Within GGA-PBEsol, IrAlO$_{4}$ (iridium aluminum oxide) [No. 47] (Pmmm order with 0% unlike pairs) is found to have a net spin moment of 0.04 μB/atom. Mn3Zn11 [Immm] (-2% biaxial strain in the (001) plane) was studied in GGA-PBEsol, where its net spin moment equals 0.56 μB/atom. HgNi$_{2}$O$_{4}$ (mercury nickel oxide) [No. 227] was studied in r²SCAN, where its net spin moment equals 0.29 μB/atom. Mn3Co4Sn [P4/mmm] was studied in GGA-PBEsol, where its net spin moment equals 1.63 μB/atom. Within r²SCAN, RuSrTeO$_{6}$ [No. 149] (-1.5% biaxial strain in the (0001) plane) is found to have a net spin moment of 0.22 μB/atom. Within HSE, orthorhombic perovskite LaCrO3 (remark: not the ground state) is found to have a net spin moment of 0.60 μB/atom. PuNTe [No. 129] (+3% biaxial strain in the (001) plane, other dimensions held) was studied in HSE12, where its net spin moment equals 1.15 μB/atom. PtPd2Ni6 [C2/m] was studied in HSE, where its net spin moment equals 0.76 μB/atom. MnAuCoGe [F-43m] (on the lattice of MnRhCoGe) was studied in r2SCAN+SOC, where its net spin moment equals 1.41 μB/atom. Within MS0, VO$_{2}$ (vanadium oxide) [No. 12] is found to have a net spin moment of 0.33 μB/atom. intermetallic MnAu$_{6}$Ag$_{2}$ [No. 12] (+2.4% biaxial strain in the (100) plane) was studied in DFT-LDA, where its net spin moment equals 0.47 μB/atom. Within GGA-PBEsol, Zr3VCN3 [P4/mmm] (remark: not the ground state) is found to have a net spin moment of 0.14 μB/atom. Within r²SCAN, KCrF$_{6}$ (potassium chromium fluoride) [No. 148] (spins parallel) is found to have a net spin moment of 0.12 μB/atom. intermetallic Cu$_{7}$Co [No. 139] was studied in optB88-vdW, where its net spin moment equals 0.00 μB/atom. Within WC, CaCu$_{3}$O$_{4}$ (calcium copper oxide) [No. 65] is found to have a net spin moment of 0.00 μB/atom. RaCr2Bi2 [I4/mmm] (at 0.5 GPa) was studied in r²SCAN, where its net spin moment equals 0.00 μB/atom.